DFT results

r2SCAN+rVV10 run on C₂₆H₂₄N₂O₆ (#2) finished: energy above hull = 260 meV/atom, cohesive energy = 5.04 eV/atom, density = 1.47 g/cm³
r2SCAN meta-GGA run on BePrRbF₆ (#11) (remark: 4f levels left out) finished: energy above hull = 2 meV/atom, density = 4.31 g/cm³
r2SCAN+rVV10 run on NH₅Br₂ (#44) finished: energy above hull = 8 meV/atom, cohesive energy = 2.94 eV/atom, density = 2.37 g/cm³
r2SCAN meta-GGA run on Pr3GeO5(PO4) (P21/c) (remark: 4f levels left out) finished: energy above hull = 0.0 meV/atom, density = 5.70 g/cm³